Computed values

formula; space group; case; theory; remark; result
ordered Ga0.7Al0.3; P-1; neutral vacant Ga site (site 2 of 4), 30-atom cell, Ga-rich; GGA-PBEsol; -; formation energy E_f 0.28 eV
thoreaulite (Ta2SnO6); -; Fe substitutional on Sn, 1 in 4; HSE06; -; "lattice constant a 17.37 Å; lattice parameter b 4.844 Å; c-axis lattice parameter 5.582 Å; ⟨d⟩ from the doped site to its 4 NNs 2.015 Å; ΔV/V (per-atom volumes) 0.219 %"
ordered Ga0.75Al0.25Se0.75S0.25; P6_3mc; Ge substitutional on Al, 1 in 6; rVV10; doubtful; "net μ_spin per cell 0.250 Bohr magnetons; largest on-site spin moment 0.039 Bohr magnetons"
InGaNAs(11-20) surface; R3m; 3.7 Å film; r²SCAN; -; ionization potential 5.46 eV
MgTi2Pd9; P4/mmm; neutral Mg-on-Pd antisite (site 4 of 4), 48-atom cell, from the pure elements; r2SCAN+SOC; doubtful: it includes the strain energy of another functional's geometry; formation energy E_f -0.59 eV
W3S2Te2Se2; Imm2; -; MS-PBEl; doubtful: it includes the strain energy of another functional's geometry; ΔH_f -0.38 eV/atom
tantalum tungsten carbide (Ta5WC6); C2/m; N substitutional on C (next to 4 Ta and 2 W), 1 in 18; HSE06; doubtful: it includes the strain energy of another functional's geometry; substitution energy E_sub -0.76 eV
intermetallic MgAuIn; P-62m; neutral vacant Au site (next to 3 In and 6 Mg), 27-atom cell, from the pure elements; optB88-vdW; doubtful: it includes the strain energy of another functional's geometry; formation energy E_f 1.19 eV
ordered TiMoS0.5Se3.5; P3m1; -; r2SCAN+D3(BJ); -; density of states within about 0.4 eV of the Fermi energy 0.267 states/eV per atom
lanthanum iridium gallium arsenide (La2Ir4GaAs3); P-4m2; neutral vacant Ir site (site 3 of 3), 30-atom cell; GGA-PBEsol; -; density of states within about 0.4 eV of the Fermi energy 0.533 states/eV per atom
tantalum niobium tungsten sulfide (Ta2NbWS8); P-6m2; Fe substitutional on W, 1 in 4; r2SCAN+rVV10; -; "lattice constant a 3.297 Å; c-axis lattice parameter 24.64 Å; ⟨d⟩ from the doped site to its 6 NNs 2.413 Å; ΔV/V (per-atom volumes) 0.327 %"
intermetallic ScPtAl(001) surface; Pnma; 11.3 Å film; GGA-PBEsol; -; vacuum work function 3.63 eV